Computed values

Y5PtAg2 (Pbam) | r2SCAN meta-GGA | plasma frequency 2.22 eV | rms Fermi velocity 2.29 ×10⁵ m/s | resistivity times mean free path 24.8 ×10⁻¹⁶ Ω m² | lowest plasma frequency 1.51 eV | highest plasma frequency 2.64 eV | resistivity times mean free path along best axis 19.6 ×10⁻¹⁶ Ω m²
BaRhAl2 (Cmcm) | r2SCAN meta-GGA | plasma frequency 3.64 eV | rms Fermi velocity 4.96 ×10⁵ m/s | resistivity times mean free path 20.7 ×10⁻¹⁶ Ω m² | lowest plasma frequency 2.31 eV | highest plasma frequency 4.31 eV | resistivity times mean free path along best axis 16.5 ×10⁻¹⁶ Ω m²
Ir₄Rh₅ (I4/mmm) | r2SCAN meta-GGA | plasma frequency 7.81 eV | rms Fermi velocity 5.68 ×10⁵ m/s | resistivity times mean free path 4.95 ×10⁻¹⁶ Ω m² | lowest plasma frequency 7.77 eV | highest plasma frequency 7.89 eV | resistivity times mean free path along best axis 4.72 ×10⁻¹⁶ Ω m²
C₁₈H₁₆CoN₆O₂S₂ (P1̄) | r²SCAN+rVV10 shifted to the HSE06 gap | refractive index at long wavelengths 1.80 | electronic permittivity 3.24 | refractive index at 589 nm 1.84 | birefringence at long wavelengths 0.352 | birefringence at 589 nm 0.393 | Abbe number 23
MgPd2Zn2 (C2/m) | r2SCAN meta-GGA | width of hyperbolic range 0.00 eV | mean interband ε2 from 800 to 2500 nm 33
VLiO₂ (C2/m) | r²SCAN+U | gap slope with pressure -8.5 meV/GPa | calculated gap slope with log volume 1.08 eV | calculated least direct gap slope with log volume 1.05 eV | log moment slope with log volume 0.28 | hydrostatic bulk modulus 127 GPa
K2AgInF6 (R-3) | r2SCAN meta-GGA | electron mass (in the ab plane) 0.52 m_e | electron mass (along c) 0.53 m_e
LaAgAl3 (I4mm) | r2SCAN meta-GGA | reflectance (450 nm) 56 % | reflectance (550 nm) 58 % | reflectance (633 nm) 60 % | reflectance (650 nm) 60 %